wurtzite AlN [P63mc], Ga on Al's site next to Si on Al's site, charge -1, Cs symmetry by RPBE at r²SCAN's lattice => bond length Si-N (the shortest at the defect, 72-site cell, one k-point) 1.695 Å
polar orthorhombic (Pca21) Hf<sub>0.75</sub>Zr<sub>0.25</sub>O<sub>2</sub> with Gd on 6.25% of the cation sites and compensating vacancies on 1.56% of the O sites, stress-free, one quasi-random Hf23Zr7Gd2O63 cell, single domain, axis 1 the long one and 3 along the polarization as counted from fluorite by r²SCAN+rVV10 (remark: not checked against measurements) => elastic constant C11 380 GPa, elastic constant C22 387 GPa, elastic constant C33 380 GPa, elastic constant C23 126 GPa, elastic constant C13 116 GPa, elastic constant C12 150 GPa
tetragonal P42/nmc Hf<sub>0.25</sub>Zr<sub>0.75</sub>O<sub>2</sub> with La substituting 12.5% of the cation sites and charge-compensating vacancies on 3.12% of the O sites, stress-free, one quasi-random Zr21Hf7La4O62 cell by r²SCAN+rVV10 (remark: the tetragonal cell is distorted, and is tetragonal only on average) => density 7.056 g/cm³, effective polar phonon frequency 247 cm-1
polar orthorhombic (Pca21) ZrO2 with uncompensated vacancies on 3.12% of the O sites, (111) film at -2% biaxial strain, Zr32O62 cell, uniform polarization reversal with oxygen crossing the cation planes, through Pbcm by r²SCAN+rVV10 (remark: not checked against measurements) => switching barrier 91.9 meV per formula unit, energy of the reversed state relative to the start, with the dopants left in place -0.9 meV per formula unit, spontaneous polarization (half the charge switched along c) 61.5 μC/cm², spontaneous polarization (normal to the film) 36.8 μC/cm²
theta-Al<sub>2</sub>O<sub>3</sub>, oxygen-site nitrogen paired with the hydrogen interstitial, charge 0, at a 3-fold site of O, Cs symmetry by PBEsol at r²SCAN's lattice => bond length H-N (at the defect) 1.025 Å, distance H···O (to the nearest acceptor that the defect's H faces) 2.184 Å
N dangling bond (backed by two Ga and one Al) near the interface of Si<sub>3</sub>N<sub>4</sub> on the polar faces of Al<sub>0.25</sub>Ga<sub>0.75</sub>N, 0.9 Å into the Al0.25Ga0.75N from interface 2, the N face, (000-1), of Al0.25Ga0.75N against Si3N4, total charge 0, reaction: N-H + H′2 → N-H′ + HH′ by DFT-HSE06 (remark: one path at one site in one model; not checked against measurements) => energy of the initial state relative to the neutral passivated site alone and H2 in the gas 0.21 eV, energy of the transition state relative to the neutral passivated site alone and H2 in the gas 2.31 eV, energy of the final state relative to the neutral passivated site alone and H2 in the gas 0.21 eV
gaseous ScH2(OH), name: dihydrido(hydroxo)scandium by G0W0@ωB97X-D3(BJ)//ωB97X-D3(BJ) (remark: not checked against measurements) => binding energy of occupied level 1 (counted from the highest, with levels of like energy grouped) 9.7 eV, binding energy of occupied level 2 (counted from the highest, with levels of like energy grouped) 10.5 eV, binding energy of occupied level 3 (counted from the highest, with levels of like energy grouped) 12.3 eV, binding energy of occupied level 4 (counted from the highest, with levels of like energy grouped) 17.0 eV, binding energy of occupied level 5 (counted from the highest, with levels of like energy grouped) 30.3 eV, binding energy of occupied level 6 (counted from the highest, with levels of like energy grouped) 39.8 eV
SiHI2 adsorbed on Si-terminated tetragonal WSi2(112) precovered with 6.4 CH per nm², 1.24 nm² cell by rev-vdW-DF2 (remark: this method missed its lab check on clean surfaces; the surface itself rearranges; the layer rearranges into a higher form than its reference, and a lower one may exist) => formation energy (against HI(g), SiH4(g) and H2(g)) -2.40 eV
S grain boundary diffusion along the Σ9 (114)[1-10] symmetric tilt boundary in fcc Cu by DFT-r2SCAN (remark: this method missed its lab check) => activation energy including any defect formation (along [1-10]) 1.11 eV, activation energy including any defect formation (along [22-1]) 1.35 eV, activation energy in the easiest direction minus the bulk's -0.37 eV, activation energy in the easiest direction minus the bulk's, plus the segregation energy -0.88 eV
Ge(111):H (1 H per topmost Ge), ordered monolayer of the alkyne C10H18 (Ge-H* + R-C≡CH → Ge-CH=CHR*, R = octyl), 4.81 molecules per nm², 2 per cell by rev-vdW-DF2 => number of gauche bonds in the tails 0 per cell, mean number of bonds to the surface 1 per molecule, mean bond length from the molecule's C to the surface's Ge 1.96 Å
monoclinic ZrO2 [P21/c], Pd on Zr's site, charge -3, spin 1/2, about C1 symmetry, nucleus: Pd with 4 O at 2.09 to 2.26 Å, part of the defect and with the most spin by DFT-HSE06 (remark: transition-metal guests' couplings missed their lab check; the orbital term is left out, and may be large) => isotropic ¹⁰⁵Pd hyperfine coupling a 141 MHz, axial ¹⁰⁵Pd hyperfine coupling b (A∥ = a + 2b) 43.7 MHz
AlRh [Pm-3m, No. 221], rhodium-site chromium, rich limits set by the pure elements or spontaneous vacancies, ignoring other compounds by optB86b-vdW on r²SCAN geometries (remark: not checked against measurements) => solution energy (Rh-rich, Cr from bulk Cr) 2.21 eV, solution energy (Al-rich, Cr from bulk Cr) 0.48 eV
amorphous phase of In-Ga-Zn-O with 1:4:1 cation stoichiometry, O atom (neighbours Ga at 1.86 Å (which has 4 O), Ga at 1.92 Å (5 O), In at 2.09 Å (5 O)), defect-free, quenched sample 2, 1 eV broadening, energy scale calibrated to ZnO's measured peak by r²SCAN with a full core hole (remark: such values missed their lab check; a learned potential made the glass) => onset of the O K-edge absorption (where the cross-section reaches 0.25 Mb) 532.56 eV, centroid of the O K-edge absorption (over 528 to 548 eV) 538.63 eV, peak energy of the O K-edge absorption (1st of 2 peaks) 533.6 eV, peak energy of the O K-edge absorption (2nd of 2 peaks) 536.7 eV
amorphous indium zinc oxide with an atomic In:Zn ratio of 2:1, O atom (bonded to 3 In and 1 Zn; 3.11 Å from the defect) at interstitial H (charge -1; as H on metal; nearest metals Zn at 1.6 Å, Zn at 2.4 Å, In at 2.7 Å, In at 3.3 Å and In at 3.4 Å) by DFT-r2SCAN (remark: not checked against measurements; a learned potential made the glass; usually not the lowest form at this charge; without the cell's charged background, about 0.2 eV higher per unit of positive charge; with the core hole its sign may differ) => initial-state O 1s binding-energy shift (relative to its element's mean in the defect-free film) -0.08 eV, initial-state O 1s binding-energy shift (relative to the same atom without the defect) -0.09 eV
amorphous gallium zinc oxide with an atomic Ga:Zn ratio of 5:1, Ga atom (neighbours O at 1.85, 1.87, 1.92, 1.96 and 2.07 Å; nearest metal Ga at 2.89 Å), defect-free, quenched sample 6 by HSE06 ΔSCF on r²SCAN geometries (remark: not checked against measurements; a learned potential made the glass) => core-level Ga 2p binding-energy shift (relative to its element's mean in the defect-free film) -0.36 eV
alpha-cristobalite SiO<sub>2</sub> (101) surface carrying 4.9 × 10¹⁴ single silanols/cm², loss peak (mostly the antisymmetric deformation of CH3 bonded to Si) in the infrared difference spectrum (after less before, reacting groups only, field normal to the surface, 20 cm-1 line width) of the step O-SiMe3* + ZrCl4 → O-ZrCl3* + SiMe3Cl (earlier: SiMe3(NMe2) binds at O-H and loses NMe2 as HNMe2), 1.6 nm² cell by r²SCAN+rVV10 (remark: not checked against measurements; the product may have lower forms) => infrared intensity lost (per cell, as that of one line of the same height) 7.2 km/mol
8-formula-unit PbTiO<sub>3</sub> perovskite supercell with 4 Zr substituted for Ti, one quasi-random cell, stress-free, space group Cc, pseudocubic axes a ≤ b ≤ c by DFT-PBEsol (remark: the same calculation in PBEsol on the r2SCAN+rVV10 structure missed its lab check) => optical permittivity along a 6.82, optical permittivity along b 6.71, optical permittivity along c 6.71
AlH<sub>2</sub>* + CuCl* → AlH<sub>2</sub>Cl* + Cu* on Al/Cu-terminated η2-CuAl(001) (b < c < a setting) by harmonic transition-state theory on RPBE//rev-vdW-DF2 (remark: the saddle is only one stage's, and another may be higher; DFT didn't follow the whole path) => log10 of the forward rate constant in s⁻¹ (200 °C, per site at unit coverages) 9.3, log10 of the forward rate constant in s⁻¹ (300 °C, per site at unit coverages) 9.8, log10 of the forward rate constant in s⁻¹ (400 °C, per site at unit coverages) 10.2, log10 of the backward rate constant in s⁻¹ (300 °C, per site at unit coverages) 10.0
pristine (111) facet of Rh, ordered monolayer of the phosphonic acid C2H7O3P (R-PO(OH)2 → RPO3H* + ½ H2, R = ethyl), 3.22 molecules per nm², 1 per cell by rev-vdW-DF2 (remark: this kind of calculation missed its lab check; such changes were mostly too negative) => change in work function on coating -1.48 eV
polar Pca2_1 Hf<sub>0.5</sub>Zr<sub>0.5</sub>O<sub>2</sub>(111) slab between the (0001) faces of two ruthenium electrodes shorted together, 6 cation planes thick, ordered alloy, hcp Ru strained to fit the film, abrupt single-domain model, polarization counted from cubic fluorite, with Zn in place of all the outermost cations and 1 O removed for each outermost cation at its top interface, polarized toward the top interface, planes counted from the interface that the polarization points away from by r²SCAN+rVV10 (remark: not checked against measurements) => mean cation Bader charge in cation plane 1 2.58 e, mean cation Bader charge in cation plane 2 2.67 e, mean cation Bader charge in cation plane 3 2.68 e, mean cation Bader charge in cation plane 4 2.68 e, mean cation Bader charge in cation plane 5 2.66 e, mean cation Bader charge in cation plane 6 0.90 e
an intermediate of the gas-phase reaction Si(OCH3)3(CH2CH2CH3) + Si(OH)(OSiH3)3 → Si(OH)(OCH3)2(CH2CH2CH3) + Si(OCH3)(OSiH3)3, singlet, with both the old and the new bonds; second reactant: a molecular model of a lone silanol; surface modeled: silica by r²SCAN-D4//ωB97X-D3(BJ) (remark: not checked against measurements) => enthalpy at 298 K relative to the separated reactants 39.1 kJ/mol
Si<sub>2</sub>H<sub>6</sub>* + F* → SiH<sub>3</sub>SiH<sub>2</sub>* + HF* on Si-terminated TaSi<sub>2</sub>(10-12) with a F precoverage of 15.7 per nm², 1.53 nm² cell by optB88-vdW//rev-vdW-DF2 (remark: not checked against measurements; the surface itself rearranges; the layer rearranges into a lower form than its reference; it may split as it lands; the layer rearranges into a higher form than its reference, and a lower one may exist; an adsorbed state may be short-lived; the layer has a lower arrangement that the search missed; the search may have missed a lower arrangement of the layer; may include a further rebuilding of the surface) => reaction energy (each species adsorbed separately) 1.48 eV
ordered Hf<sub>0.5</sub>Zr<sub>0.5</sub>O<sub>2</sub> [Cmmm, No. 65], hafnium-site potassium by DFT-HSE06 (remark: this charge state isn't settled) => distance from the K atom to its nearest neighbour, O (charge +1) 2.37 Å, displacement of the K atom from the lattice site (charge +1) 0.47 Å, distance from the K atom to its nearest neighbour, O (charge -3) 2.32 Å, displacement of the K atom from the lattice site (charge -3) 0.04 Å
Si [Fd-3m, No. 227], copper replacing silicon at the Shockley partial of 30° character, Burgers vector 1/6⟨112⟩, line along ⟨110⟩, glide plane (111), core structure: glide set, with its core atoms paired along the line, one defect per 15.4 Å of line by DFT-r2SCAN => distance from Cu to its nearest atom (at the core, charge -1) 2.30 Å, Löwdin charge of Cu (at the core, charge -1) 0.77 e, distance of its best site from the core's centre (charge -1) 2.0 Å, excess Voronoi volume of its best site in the clean core (charge -1) 8.2 %